{"compound": "tetragonal Be2CdZn2Se5", "space_group": "I-4m2", "method": "HSE06 hybrid DFT", "computed smallest direct gap [eV]": 2.586}
{"compound": "TiRuNiSi3", "space_group": "R3m", "method": "PET-OMat-S (machine-learned potential)", "V/N [Å^3/atom]": 14.9}